Computed values

With PBEsol+DMFT, we obtain for Ni₃Pd₃Co [R3m] a theoretical band gap of 0.00 eV.

With DFT-HSE06, we obtain for SrMnInP [P4/nmm] a theoretical band gap of 0.00 eV.

Experiment gives BeS (F-43m) a band gap of 5.5 eV. With HSE06+D3, we obtain for BeS [P3̄m1] a theoretical band gap of 4.65 eV.

Calculations on RbAuF6 [R-3m] with DFT-PBEsol (remark: doubtful: two programs disagree under PBEsol) yield a theoretical band gap of 2.20 eV.

With DFT-HSE06, we obtain for Pb3Zn3S2Se4 [Cm] a theoretical band gap of 1.59 eV.

Calculations on ScLiAlSn [Pmmm] (on the lattice of ScAgAlSn) with DFT-HSE06 yield a theoretical band gap of 0.00 eV.

Calculations on Ir₈Te₅S₇ [P1] (+2.4% (001) biaxial strain) with LAK yield a theoretical band gap of 0.17 eV.

With GW (G0W0 from HSE06), we obtain for AuK₅O₂Se [P4/mmm] a theoretical band gap of 3.15 eV.

With DFT-r2SCAN, we obtain for FeMn [Cmmm] (+1.2% (010) biaxial strain) (remark: doubtful: it relaxed to a cell whose proportions differ from the given one's by over 8%) a theoretical band gap of 0.00 eV.

With HSEsol, we obtain for Y6Fe4AgAu [I4/mmm] (remark: doubtful: it relaxed to a cell whose proportions differ from the given one's by over 8%) a theoretical band gap of 0.00 eV.

Calculations on Ag4IrNiAl6 [P4mm] with HISS yield a theoretical band gap of 0.00 eV.

With DFT-HSE06, we obtain for CTe2 [Pa-3] a theoretical band gap of 0.00 eV.

Calculations on Al₂In₂As₃Sb [Fmm2] (cell parameters taken from In₂Ga₂As₃Sb) with DFT-PBEsol yield a theoretical band gap of 0.42 eV.

Calculations on Pt2NiSi3 [R3m] (-3% biaxial strain in the (11-20) plane, other dimensions held) with DFT-HSE06 yield a theoretical band gap of 0.00 eV.

In experiments on HgI2 (Cmc21), the band gap is 2.39 eV (β). Calculations on beta-HgI₂ with HSE06@PBE yield a theoretical band gap of 2.83 eV.

Calculations on In2Ga4Te3S3 [Cm] (+6.75% shear strain between [010] and [001]) with rev-vdW-DF2 yield a theoretical band gap of 0.90 eV.